Relaxed structures from a DFT study of interstitial F at the Si core of the basal 90° Shockley partial in SiC (P63mc)

They can include metastable forms and reference structures, such as a clean host or a free molecule. Learned potentials proposed many of the starting structures, and made any amorphous part.

The defect in the dipole's cell (C448FSi448, charge -3), relaxed in r2SCAN:
897
Lattice="19.5527 -20.1928 -1.5565 17.7566 20.1928 1.5522 0 0 12.3107" pbc="T T T"
C 8.89 -5.503 -0.064
C 17.581 -17.967 -0.018
Si 19.372 -17.343 -0.009
C 19.461 -15.449 -0.013
Si 15.947 -14.799 -0.013
Si 21.25 -14.827 -0.014
C 15.979 -12.905 -0.013
C 21.295 -12.921 -0.013
Si 14.214 -12.277 -0.014
Si 19.523 -12.29 -0.013
Si 24.861 -12.312 -0.02
C 14.209 -10.401 -0.015
C 19.525 -10.395 -0.012
C 24.868 -10.4 -0.014
Si 12.434 -9.79 -0.016
Si 17.748 -9.766 -0.012
Si 23.087 -9.755 -0.013
Si 28.435 -9.767 -0.014
C 12.413 -7.916 -0.021
C 17.721 -7.872 -0.011
C 23.077 -7.845 -0.009
C 28.446 -7.844 -0.006
Si 8.884 -7.351 -0.037
Si 14.173 -7.282 -0.014
Si 19.492 -7.24 -0.009
Si 24.86 -7.198 -0.009
Si 30.235 -7.209 -0.016
C 14.131 -5.405 -0.009
C 19.437 -5.35 -0.007
C 24.831 -5.287 -0.002
C 30.265 -5.295 -0.02
Si 10.645 -4.885 -0.02
Si 5.407 -4.809 -0.022
Si 15.876 -4.747 -0.006
Si 21.204 -4.704 -0.008
Si 32.082 -4.691 -0.013
Si 26.623 -4.623 0.03
C 10.652 -3.054 -0.01
C 5.489 -2.925 -0.02
C 15.774 -2.856 0.002
C 21.083 -2.81 -0.006
C 32.167 -2.787 -0.017
Si 13.989 -2.251 0.003
Si 3.787 -2.233 0.009
Si 19.265 -2.196 -0.002
Si 24.64 -2.115 0.011
Si 30.377 -2.111 -0.032
C 13.78 -0.365 0.028
C 19.042 -0.311 0.006
C 36.012 -0.307 -0.009
C 26.567 -2.688 0.096
C 4.05 -0.346 0.07
Si 5.927 0.249 0.123
Si 11.985 0.232 0.071
Si 27.163 0.531 0.353
Si 9.399 0.21 1.201
C 8.07 -3.026 1.361
Si 25.076 0.534 1.409
C 8.961 2.097 1.413
C 20.232 -17.981 1.53
C 22.124 -15.466 1.528
C 16.813 -15.432 1.524
Si 23.925 -14.851 1.521
Si 18.592 -14.814 1.525
C 13.332 -12.881 1.526
C 18.634 -12.913 1.525
C 23.964 -12.939 1.521
Si 16.867 -12.284 1.524
Si 22.188 -12.296 1.525
C 11.553 -10.408 1.523
C 16.864 -10.398 1.525
C 22.195 -10.393 1.526
C 27.542 -10.414 1.522
Si 9.776 -9.806 1.521
Si 15.09 -9.777 1.525
Si 20.413 -9.761 1.527
Si 25.762 -9.757 1.525
C 9.766 -7.941 1.509
C 15.064 -7.893 1.524
C 20.392 -7.861 1.529
C 25.763 -7.835 1.529
Si 11.531 -7.324 1.524
Si 16.827 -7.256 1.528
Si 22.17 -7.224 1.53
Si 27.552 -7.193 1.534
C 6.256 -5.455 1.514
C 11.509 -5.463 1.528
C 16.773 -5.371 1.532
C 22.12 -5.33 1.533
C 27.561 -5.275 1.546
Si 8.029 -4.874 1.456
Si 13.244 -4.785 1.529
Si 18.529 -4.725 1.533
Si 23.897 -4.673 1.535
Si 29.386 -4.659 1.531
C 2.887 -2.872 1.54
C 13.168 -2.896 1.542
C 18.411 -2.833 1.537
C 23.776 -2.78 1.539
C 29.457 -2.763 1.531
Si 6.37 -2.354 1.525
Si 11.396 -2.307 1.526
Si 16.61 -2.215 1.543
Si 21.939 -2.173 1.537
Si 33.119 -2.175 1.525
C 1.342 -0.319 1.548
C 21.685 -0.29 1.538
C 33.363 -0.285 1.496
Si 19.888 0.328 1.545
Si 35.161 0.337 1.519
Si 29.926 0.392 1.517
C 3.352 2.194 1.55
C 19.719 2.223 1.545
Si 5.176 2.797 1.54
Si 10.743 2.759 1.517
Si 16.146 2.822 1.547
Si 21.467 2.866 1.544
Si 31.861 2.89 1.538
C 5.252 4.698 1.536
C 10.687 4.661 1.53
C 16.065 4.713 1.544
C 21.394 4.753 1.547
C 31.926 4.779 1.54
Si 7.056 5.306 1.51
Si 12.467 5.315 1.539
Si 17.835 5.356 1.544
Si 28.429 5.455 1.544
C 7.087 7.228 1.526
C 12.449 7.226 1.541
C 17.798 7.252 1.544
C 23.118 7.287 1.547
C 28.429 7.323 1.54
Si 10.658 7.852 1.538
Si 16.013 7.87 1.543
Si 21.342 7.889 1.545
Si 26.654 7.916 1.545
C 10.661 9.768 1.542
C 16.007 9.764 1.544
C 21.329 9.767 1.542
C 26.646 9.779 1.536
Si 14.229 10.402 1.543
Si 19.558 10.397 1.543
Si 24.87 10.385 1.539
C 14.252 12.306 1.545
C 19.572 12.287 1.543
C 24.867 12.252 1.534
Si 16.039 12.93 1.545
Si 21.347 12.901 1.541
C 16.097 14.821 1.547
C 21.389 14.781 1.542
Si 17.89 15.45 1.548
Si 16.255 17.995 1.55
Si 27.66 -2.096 1.603
C 11.151 -0.421 1.592
C 16.384 -0.33 1.562
Si 3.147 0.307 1.568
Si 14.564 0.286 1.585
C 14.373 2.179 1.551
C 30.084 2.288 1.551
C 24.909 2.389 1.553
Si 26.664 2.987 1.596
C 26.666 4.847 1.569
Si 23.146 5.405 1.552
C 18.004 17.343 1.553
C 28.155 -0.24 1.723
C 6.741 -0.521 1.759
C 8.274 -0.525 2.472
Si 8.807 -2.353 2.905
Si 8.884 -7.338 3.044
C 8.879 -5.478 3.019
Si 10.618 -4.829 3.048
Si 24.685 -2.118 3.05
C 30.821 -0.251 3.008
C 24.411 -0.232 3.008
Si 32.564 0.36 3.046
Si 7.936 2.724 2.97
C 7.956 4.644 3.026
C 17.577 -17.966 3.062
Si 19.368 -17.343 3.064
C 19.459 -15.448 3.065
Si 15.959 -14.786 3.063
Si 21.248 -14.825 3.066
C 15.986 -12.897 3.065
C 21.293 -12.92 3.063
Si 14.218 -12.277 3.065
Si 19.522 -12.29 3.065
Si 24.862 -12.313 3.058
C 14.211 -10.402 3.064
C 19.524 -10.395 3.066
C 24.869 -10.401 3.063
Si 12.437 -9.795 3.062
Si 17.747 -9.767 3.065
Si 23.088 -9.757 3.065
Si 28.435 -9.766 3.062
C 12.419 -7.925 3.058
C 17.721 -7.874 3.067
C 23.077 -7.846 3.068
C 28.446 -7.844 3.069
Si 14.175 -7.283 3.062
Si 19.491 -7.241 3.068
Si 24.861 -7.2 3.069
Si 30.235 -7.21 3.073
C 14.134 -5.406 3.064
C 19.435 -5.352 3.072
C 24.834 -5.292 3.069
C 30.267 -5.296 3.081
Si 5.408 -4.816 3.063
Si 15.876 -4.745 3.071
Si 21.202 -4.706 3.072
Si 32.088 -4.699 3.073
Si 26.627 -4.626 3.075
C 5.494 -2.941 3.071
C 10.575 -2.936 3.056
C 15.771 -2.854 3.079
C 21.078 -2.814 3.074
C 32.186 -2.806 3.075
C 26.577 -2.691 3.072
Si 3.782 -2.244 3.079
Si 13.98 -2.246 3.086
Si 19.264 -2.198 3.076
Si 30.415 -2.115 3.068
C 3.969 -0.352 3.109
C 13.695 -0.365 3.141
C 19.038 -0.313 3.076
C 36 -0.305 3.071
Si 5.758 0.246 3.145
Si 0.503 0.325 3.091
Si 17.241 0.312 3.088
Si 22.555 0.359 3.056
C 6.064 2.133 3.067
C 11.655 2.12 3.086
C 17.063 2.206 3.083
C 22.353 2.25 3.085
C 32.714 2.254 3.07
C 27.527 2.377 3.142
Si 2.484 2.828 3.091
Si 13.444 2.782 3.09
Si 18.82 2.844 3.081
Si 24.073 2.929 3.106
Si 34.492 2.87 3.073
Si 29.279 2.995 3.087
C 13.375 4.681 3.081
C 18.738 4.733 3.082
C 24.03 4.805 3.1
C 29.304 4.852 3.078
Si 9.757 5.277 3.065
Si 15.154 5.335 3.083
Si 20.499 5.375 3.083
Si 25.784 5.448 3.102
Si 31.078 5.434 3.078
C 9.765 7.206 3.075
C 15.124 7.239 3.082
C 20.463 7.265 3.082
C 25.771 7.316 3.087
Si 7.983 7.86 3.069
Si 13.335 7.859 3.082
Si 18.683 7.879 3.082
Si 23.995 7.906 3.084
Si 29.316 7.919 3.079
C 13.334 9.765 3.083
C 18.672 9.766 3.082
C 23.985 9.773 3.079
Si 11.554 10.417 3.081
Si 16.898 10.399 3.082
Si 22.212 10.392 3.08
C 11.572 12.338 3.084
C 16.919 12.296 3.083
C 22.217 12.272 3.079
Si 18.699 12.919 3.083
Si 23.991 12.87 3.072
Si 13.366 12.95 3.083
C 13.415 14.848 3.084
C 18.753 14.806 3.085
Si 20.537 15.429 3.083
Si 15.222 15.466 3.086
C 15.33 17.362 3.087
Si 18.909 17.982 3.093
Si 11.816 0.221 3.186
Si 27.875 0.557 3.437
Si 8.331 0.219 4.296
C 8.056 -3.005 4.495
Si 29.971 0.539 4.468
C 8.79 2.083 4.502
C 20.23 -17.978 4.605
Si 22.038 -17.357 4.609
C 22.124 -15.462 4.602
C 16.812 -15.434 4.603
Si 23.922 -14.854 4.596
Si 18.594 -14.811 4.605
C 13.332 -12.883 4.604
C 18.634 -12.912 4.604
C 23.964 -12.939 4.597
Si 16.867 -12.282 4.605
Si 22.188 -12.297 4.601
C 11.553 -10.408 4.601
C 16.864 -10.396 4.605
C 22.195 -10.395 4.604
C 27.541 -10.413 4.599
Si 9.777 -9.807 4.597
Si 15.09 -9.774 4.603
Si 20.414 -9.762 4.605
Si 25.762 -9.756 4.602
C 9.767 -7.944 4.582
C 15.063 -7.89 4.603
C 20.393 -7.86 4.607
C 25.762 -7.837 4.606
Si 11.53 -7.321 4.588
Si 16.826 -7.256 4.606
Si 22.172 -7.222 4.608
Si 27.55 -7.193 4.605
C 6.257 -5.461 4.596
C 11.508 -5.457 4.581
C 16.773 -5.37 4.609
C 22.126 -5.326 4.61
C 27.547 -5.278 4.61
Si 8.02 -4.865 4.555
Si 13.249 -4.797 4.603
Si 18.529 -4.725 4.611
Si 23.907 -4.669 4.609
Si 29.342 -4.613 4.606
C 2.889 -2.867 4.62
C 13.182 -2.918 4.613
C 18.411 -2.833 4.615
C 23.805 -2.769 4.598
C 29.347 -2.639 4.599
Si 11.415 -2.361 4.625
Si 6.373 -2.294 4.607
Si 16.613 -2.216 4.618
Si 21.954 -2.171 4.607
Si 33.127 -2.175 4.607
C 1.357 -0.319 4.639
C 16.399 -0.33 4.625
C 21.686 -0.29 4.584
C 33.364 -0.285 4.601
Si 14.591 0.288 4.641
Si 19.889 0.328 4.605
Si 35.161 0.338 4.614
Si 25.122 0.389 4.617
C 3.365 2.189 4.633
C 14.39 2.181 4.623
C 19.714 2.223 4.618
C 24.962 2.294 4.637
C 30.147 2.393 4.613
Si 10.673 2.686 4.597
Si 5.196 2.784 4.63
Si 16.154 2.825 4.622
Si 21.459 2.867 4.62
Si 31.899 2.935 4.613
C 10.655 4.62 4.611
C 5.259 4.688 4.615
C 16.07 4.715 4.62
C 21.391 4.756 4.621
C 26.665 4.848 4.641
C 31.947 4.81 4.615
Si 7.064 5.293 4.586
Si 12.449 5.295 4.617
Si 17.838 5.357 4.621
Si 23.141 5.419 4.627
Si 28.432 5.452 4.627
C 7.089 7.221 4.604
C 12.441 7.214 4.618
C 17.8 7.253 4.621
C 23.115 7.295 4.622
C 28.431 7.322 4.62
Si 10.656 7.852 4.614
Si 16.014 7.87 4.62
Si 21.34 7.892 4.621
Si 26.655 7.915 4.624
C 10.661 9.768 4.618
C 16.008 9.765 4.621
C 21.328 9.769 4.619
C 26.646 9.777 4.614
Si 14.229 10.404 4.621
Si 19.557 10.398 4.621
Si 24.871 10.386 4.616
C 14.252 12.309 4.622
C 19.571 12.287 4.621
C 24.868 12.257 4.611
Si 16.039 12.931 4.623
Si 21.345 12.9 4.619
C 16.096 14.822 4.624
C 21.388 14.778 4.62
Si 17.89 15.452 4.625
C 18.003 17.347 4.631
Si 16.252 17.996 4.628
Si 27.387 -2.08 4.671
C 6.588 -0.402 4.687
Si 3.174 0.302 4.664
Si 26.674 2.987 4.666
C 11.022 -0.534 4.835
C 26.898 -0.235 4.797
C 9.479 -0.552 5.512
Si 8.973 -2.382 5.969
C 17.581 -17.967 6.138
Si 19.372 -17.343 6.146
C 19.461 -15.449 6.143
Si 15.95 -14.796 6.143
Si 21.25 -14.827 6.142
C 15.98 -12.903 6.142
C 21.295 -12.921 6.142
Si 14.216 -12.275 6.142
Si 19.523 -12.29 6.143
Si 24.861 -12.312 6.135
C 14.209 -10.399 6.142
C 19.525 -10.395 6.143
C 24.868 -10.4 6.141
Si 12.434 -9.79 6.14
Si 17.748 -9.766 6.143
Si 23.086 -9.757 6.143
Si 28.434 -9.765 6.139
C 12.413 -7.915 6.135
C 17.721 -7.872 6.144
C 23.075 -7.849 6.146
C 28.444 -7.842 6.144
Si 8.884 -7.351 6.119
Si 14.173 -7.282 6.142
Si 19.492 -7.24 6.146
Si 24.858 -7.202 6.147
Si 30.233 -7.208 6.138
C 8.89 -5.503 6.091
C 14.131 -5.405 6.146
C 19.437 -5.35 6.149
C 30.263 -5.294 6.134
Si 10.645 -4.885 6.135
Si 5.407 -4.809 6.133
Si 15.876 -4.747 6.149
Si 21.206 -4.704 6.149
Si 32.079 -4.69 6.142
C 10.652 -3.054 6.146
C 5.488 -2.925 6.136
C 21.086 -2.809 6.148
C 32.166 -2.786 6.136
Si 30.371 -2.11 6.13
C 24.22 -0.251 6.097
C 36.012 -0.307 6.147
C 30.653 -0.217 6.07
Si 22.49 0.356 6.134
Si 32.501 0.37 6.119
C 11.68 2.123 6.142
Si 7.943 2.721 6.091
C 7.958 4.645 6.125
Si 9.758 5.283 6.144
Si 7.983 7.861 6.146
C 24.83 -5.299 6.151
Si 26.634 -4.654 6.166
C 15.774 -2.857 6.157
C 26.593 -2.779 6.188
Si 13.99 -2.252 6.159
Si 3.787 -2.233 6.165
Si 19.269 -2.196 6.152
Si 24.659 -2.122 6.168
C 13.78 -0.365 6.183
C 4.05 -0.346 6.225
C 19.048 -0.311 6.154
Si 11.985 0.232 6.226
Si 0.496 0.326 6.165
Si 17.237 0.311 6.167
C 6.096 2.141 6.183
C 17.06 2.205 6.163
C 22.336 2.255 6.154
C 32.703 2.256 6.15
C 27.539 2.412 6.207
Si 13.457 2.796 6.153
Si 18.819 2.841 6.16
Si 24.062 2.936 6.161
Si 34.485 2.864 6.154
Si 29.287 2.969 6.166
C 13.381 4.689 6.156
C 18.738 4.731 6.16
C 24.026 4.812 6.156
C 29.307 4.839 6.164
Si 15.157 5.337 6.157
Si 20.499 5.375 6.161
Si 25.784 5.445 6.178
Si 31.075 5.43 6.157
C 9.766 7.21 6.152
C 15.126 7.24 6.158
C 20.463 7.265 6.16
C 25.771 7.315 6.165
Si 13.336 7.858 6.156
Si 18.683 7.879 6.16
Si 23.995 7.905 6.162
Si 29.318 7.92 6.157
C 13.335 9.763 6.158
C 18.672 9.766 6.16
C 23.985 9.773 6.156
Si 11.555 10.412 6.158
Si 16.898 10.399 6.16
Si 22.212 10.392 6.158
C 11.575 12.328 6.162
C 16.918 12.297 6.161
C 22.217 12.271 6.157
Si 13.368 12.948 6.163
Si 18.698 12.92 6.161
Si 23.991 12.868 6.152
C 13.419 14.844 6.166
C 18.753 14.807 6.163
Si 20.537 15.432 6.162
Si 15.223 15.465 6.165
C 15.335 17.361 6.167
Si 18.911 17.983 6.174
Si 5.927 0.249 6.278
Si 27.186 0.616 6.497
Si 9.399 0.21 7.356
C 8.07 -3.026 7.517
Si 8.029 -4.874 7.611
Si 25.095 0.537 7.567
C 8.961 2.097 7.568
C 20.232 -17.981 7.686
C 22.124 -15.466 7.683
C 16.813 -15.432 7.68
Si 23.925 -14.851 7.677
Si 18.592 -14.814 7.681
C 13.332 -12.881 7.681
C 18.634 -12.913 7.681
C 23.964 -12.939 7.676
Si 16.867 -12.283 7.681
Si 22.188 -12.297 7.68
C 11.552 -10.409 7.68
C 16.865 -10.397 7.681
C 22.194 -10.395 7.682
C 27.542 -10.413 7.678
Si 9.776 -9.807 7.677
Si 15.09 -9.777 7.681
Si 20.413 -9.762 7.683
Si 25.762 -9.757 7.68
C 9.766 -7.941 7.665
C 15.064 -7.892 7.68
C 20.391 -7.862 7.685
C 25.762 -7.839 7.685
Si 11.531 -7.324 7.679
Si 16.827 -7.256 7.684
Si 22.169 -7.226 7.685
Si 27.552 -7.196 7.69
C 6.256 -5.455 7.67
C 11.51 -5.463 7.683
C 16.773 -5.37 7.687
C 22.121 -5.334 7.688
C 27.561 -5.29 7.701
Si 13.243 -4.785 7.684
Si 18.53 -4.724 7.688
Si 23.899 -4.673 7.692
Si 29.381 -4.654 7.687
C 2.887 -2.872 7.695
C 13.168 -2.896 7.697
C 18.413 -2.832 7.691
C 23.772 -2.786 7.694
C 29.451 -2.761 7.686
Si 6.37 -2.354 7.681
Si 11.396 -2.307 7.681
Si 16.612 -2.215 7.698
Si 21.947 -2.17 7.692
Si 33.116 -2.174 7.68
C 11.151 -0.421 7.747
C 1.342 -0.319 7.704
C 16.386 -0.33 7.715
C 21.68 -0.285 7.691
C 33.364 -0.284 7.652
Si 3.147 0.307 7.723
Si 14.566 0.286 7.739
Si 19.889 0.328 7.697
Si 35.161 0.337 7.675
Si 29.934 0.405 7.666
C 3.352 2.194 7.705
C 14.374 2.179 7.706
C 19.715 2.224 7.699
C 30.093 2.301 7.704
C 24.889 2.408 7.713
Si 5.176 2.797 7.696
Si 10.743 2.759 7.672
Si 16.147 2.822 7.701
Si 21.461 2.87 7.697
Si 31.865 2.896 7.693
Si 26.651 2.99 7.747
C 5.252 4.699 7.691
C 10.688 4.661 7.685
C 16.065 4.713 7.698
C 21.392 4.757 7.7
C 31.931 4.785 7.695
C 26.665 4.854 7.726
Si 7.057 5.307 7.665
Si 12.467 5.315 7.694
Si 17.836 5.355 7.699
Si 23.147 5.406 7.706
Si 28.429 5.459 7.699
C 7.087 7.229 7.681
C 12.449 7.226 7.696
C 17.799 7.252 7.699
C 23.119 7.288 7.702
C 28.43 7.327 7.695
Si 10.658 7.852 7.693
Si 16.013 7.869 7.699
Si 21.342 7.889 7.699
Si 26.654 7.916 7.701
C 10.66 9.769 7.697
C 16.007 9.764 7.699
C 21.329 9.767 7.697
C 26.646 9.779 7.692
Si 14.228 10.402 7.699
Si 19.558 10.397 7.698
Si 24.869 10.385 7.694
C 14.251 12.307 7.701
C 19.572 12.287 7.699
C 24.867 12.252 7.689
Si 16.039 12.93 7.701
Si 21.347 12.901 7.696
C 16.096 14.821 7.703
C 21.389 14.78 7.697
Si 17.89 15.45 7.704
C 18.004 17.343 7.709
Si 16.255 17.995 7.706
Si 27.62 -2.086 7.751
F 25.907 -1.115 7.751
C 6.741 -0.521 7.915
C 28.187 -0.217 7.856
C 8.274 -0.525 8.627
Si 8.807 -2.353 9.06
Si 7.936 2.724 9.126
C 17.576 -17.966 9.218
Si 19.368 -17.343 9.22
C 19.458 -15.448 9.221
Si 15.957 -14.787 9.219
Si 21.248 -14.825 9.222
C 15.985 -12.898 9.221
C 21.293 -12.92 9.219
Si 14.216 -12.279 9.221
Si 19.522 -12.29 9.221
Si 24.862 -12.313 9.213
C 14.211 -10.404 9.22
C 19.524 -10.395 9.222
C 24.869 -10.401 9.219
Si 12.437 -9.795 9.218
Si 17.747 -9.767 9.221
Si 23.087 -9.758 9.221
Si 28.434 -9.764 9.22
C 12.419 -7.926 9.213
C 17.721 -7.873 9.222
C 23.075 -7.849 9.224
C 28.444 -7.842 9.23
Si 8.884 -7.338 9.199
Si 14.175 -7.283 9.218
Si 19.491 -7.241 9.223
Si 24.859 -7.202 9.225
Si 30.233 -7.208 9.23
C 8.879 -5.479 9.174
C 14.134 -5.406 9.219
C 19.436 -5.351 9.227
C 24.833 -5.3 9.228
C 30.264 -5.295 9.238
Si 5.408 -4.816 9.219
Si 10.618 -4.829 9.204
Si 15.876 -4.745 9.226
Si 21.204 -4.705 9.226
Si 32.085 -4.697 9.228
Si 26.634 -4.649 9.246
C 5.494 -2.941 9.227
C 10.575 -2.936 9.211
C 15.771 -2.853 9.234
C 21.079 -2.813 9.229
C 32.182 -2.804 9.232
Si 3.782 -2.244 9.235
Si 13.981 -2.246 9.241
Si 19.266 -2.196 9.232
Si 24.692 -2.093 9.201
Si 30.405 -2.114 9.216
C 19.037 -0.312 9.231
C 36 -0.304 9.228
C 24.313 -0.183 9.203
C 30.822 -0.248 9.163
Si 0.502 0.325 9.247
Si 17.241 0.312 9.242
Si 22.523 0.376 9.227
Si 32.564 0.36 9.203
C 6.064 2.133 9.222
C 11.655 2.12 9.241
C 17.062 2.207 9.239
C 22.333 2.265 9.243
C 32.714 2.255 9.227
Si 2.484 2.828 9.246
Si 13.445 2.782 9.245
Si 18.819 2.844 9.236
Si 34.491 2.87 9.229
Si 29.277 2.996 9.238
C 7.956 4.644 9.182
C 13.375 4.681 9.236
C 18.738 4.733 9.237
C 29.304 4.853 9.233
Si 9.757 5.277 9.22
Si 15.155 5.335 9.238
Si 20.499 5.376 9.239
Si 31.077 5.435 9.233
C 9.765 7.207 9.23
C 15.124 7.239 9.237
C 20.463 7.266 9.238
C 25.771 7.316 9.245
Si 7.983 7.861 9.224
Si 13.335 7.86 9.237
Si 18.683 7.879 9.237
Si 23.995 7.905 9.241
Si 29.316 7.918 9.235
C 13.333 9.766 9.238
C 18.672 9.766 9.237
C 23.984 9.773 9.234
Si 11.553 10.418 9.236
Si 16.898 10.4 9.238
Si 22.212 10.392 9.236
C 11.569 12.339 9.24
C 16.919 12.296 9.239
C 22.217 12.272 9.234
Si 18.698 12.919 9.239
Si 23.991 12.87 9.228
Si 13.364 12.951 9.239
C 13.412 14.848 9.24
C 18.753 14.806 9.241
Si 20.537 15.429 9.239
Si 15.22 15.467 9.241
C 15.328 17.362 9.242
Si 18.909 17.982 9.248
C 26.597 -2.77 9.285
C 3.969 -0.351 9.264
C 13.696 -0.365 9.295
Si 5.758 0.246 9.3
Si 11.817 0.221 9.341
C 27.525 2.379 9.294
Si 24.059 2.936 9.258
C 24.026 4.813 9.26
Si 25.782 5.446 9.259
Si 27.875 0.557 9.575
Si 8.331 0.219 10.451
C 8.056 -3.005 10.65
Si 29.965 0.536 10.619
C 9.767 -7.944 10.738
Si 11.53 -7.321 10.743
C 11.508 -5.457 10.736
Si 8.02 -4.865 10.71
C 8.79 2.083 10.658
Si 7.064 5.294 10.741
C 20.23 -17.979 10.76
Si 22.038 -17.357 10.765
C 22.124 -15.463 10.758
C 16.81 -15.436 10.759
Si 23.922 -14.854 10.752
Si 18.593 -14.812 10.761
C 13.328 -12.89 10.76
C 18.633 -12.912 10.76
C 23.964 -12.939 10.752
Si 16.867 -12.283 10.76
Si 22.188 -12.297 10.757
C 11.553 -10.41 10.756
C 16.864 -10.397 10.76
C 22.195 -10.395 10.76
C 27.541 -10.413 10.755
Si 9.777 -9.808 10.752
Si 15.09 -9.775 10.758
Si 20.414 -9.761 10.76
Si 25.762 -9.756 10.758
C 15.063 -7.89 10.758
C 20.393 -7.86 10.762
C 25.762 -7.836 10.764
Si 16.826 -7.256 10.761
Si 22.172 -7.221 10.762
Si 27.549 -7.191 10.774
C 6.257 -5.461 10.751
C 16.773 -5.37 10.765
C 22.126 -5.325 10.765
C 27.545 -5.275 10.792
Si 13.249 -4.796 10.758
Si 18.529 -4.724 10.766
Si 23.907 -4.663 10.761
Si 29.34 -4.612 10.765
C 2.889 -2.867 10.775
C 13.182 -2.917 10.768
C 18.411 -2.832 10.77
C 23.802 -2.764 10.759
C 29.345 -2.638 10.763
Si 11.416 -2.361 10.781
Si 6.373 -2.294 10.762
Si 16.613 -2.215 10.774
Si 21.95 -2.168 10.762
Si 33.126 -2.175 10.761
Si 27.381 -2.083 10.828
C 6.588 -0.402 10.842
C 1.357 -0.319 10.794
C 16.399 -0.33 10.781
C 21.663 -0.288 10.752
C 33.362 -0.285 10.758
Si 3.174 0.302 10.819
Si 14.591 0.288 10.796
Si 19.877 0.328 10.767
Si 35.159 0.338 10.771
Si 25.088 0.395 10.757
C 3.365 2.189 10.788
C 14.39 2.181 10.779
C 19.709 2.224 10.777
C 24.952 2.299 10.793
C 30.141 2.389 10.769
Si 10.673 2.686 10.752
Si 5.196 2.784 10.786
Si 16.154 2.825 10.778
Si 21.452 2.872 10.777
Si 31.894 2.933 10.768
Si 26.667 2.971 10.822
C 10.655 4.62 10.766
C 5.259 4.688 10.77
C 16.07 4.715 10.776
C 21.388 4.759 10.78
C 26.664 4.837 10.8
C 31.945 4.808 10.771
Si 12.45 5.295 10.773
Si 17.838 5.357 10.776
Si 23.138 5.421 10.784
Si 28.429 5.446 10.782
C 7.089 7.221 10.76
C 12.441 7.214 10.773
C 17.8 7.253 10.776
C 23.114 7.297 10.78
C 28.43 7.317 10.776
Si 10.656 7.853 10.77
Si 16.014 7.87 10.776
Si 21.339 7.892 10.778
Si 26.655 7.914 10.779
C 10.66 9.769 10.774
C 16.008 9.765 10.776
C 21.327 9.77 10.775
C 26.646 9.776 10.77
Si 14.229 10.404 10.776
Si 19.556 10.398 10.776
Si 24.871 10.386 10.771
C 14.251 12.31 10.777
C 19.571 12.287 10.777
C 24.868 12.256 10.766
Si 16.039 12.931 10.778
Si 21.346 12.9 10.774
C 16.096 14.823 10.779
C 21.388 14.778 10.775
Si 17.89 15.452 10.78
C 18.003 17.347 10.786
Si 16.251 17.996 10.783
C 26.875 -0.239 10.93
C 11.022 -0.533 10.991
C 9.479 -0.552 11.667
Si 8.973 -2.382 12.124
C 30.644 -0.218 12.228
Si 7.943 2.721 12.247
C 24.224 -0.257 12.272
Si 0.496 0.326 12.32
Si 17.233 0.311 12.326
Si 22.48 0.352 12.291
Si 32.498 0.37 12.276
C 6.096 2.141 12.338
C 11.68 2.123 12.297
C 17.059 2.205 12.321
C 22.34 2.252 12.31
C 32.699 2.254 12.306
Si 13.457 2.796 12.309
Si 18.818 2.841 12.318
Si 24.063 2.937 12.312
Si 29.27 2.943 12.324
Si 34.483 2.863 12.309
C 7.958 4.645 12.281
C 13.381 4.689 12.311
C 18.737 4.731 12.317
C 24.026 4.809 12.316
C 29.296 4.82 12.32
Si 9.758 5.283 12.299
Si 15.157 5.337 12.313
Si 20.498 5.375 12.318
Si 25.784 5.442 12.333
Si 31.068 5.42 12.311
C 9.766 7.21 12.307
C 15.126 7.24 12.314
C 20.462 7.265 12.317
C 25.771 7.312 12.32
Si 7.983 7.861 12.302
Si 13.336 7.858 12.311
Si 18.683 7.879 12.316
Si 23.995 7.904 12.318
Si 29.316 7.918 12.312
C 13.335 9.763 12.313
C 18.672 9.766 12.315
C 23.985 9.772 12.312
Si 11.555 10.412 12.314
Si 16.897 10.4 12.315
Si 22.212 10.392 12.313
C 11.575 12.328 12.318
C 16.918 12.297 12.316
C 22.218 12.271 12.312
Si 13.368 12.948 12.318
Si 18.698 12.92 12.316
Si 23.991 12.868 12.307
C 13.418 14.845 12.321
C 18.753 14.808 12.318
Si 20.537 15.432 12.317
Si 15.223 15.465 12.32
C 15.335 17.361 12.323
Si 18.911 17.982 12.329
C 27.513 2.352 12.374
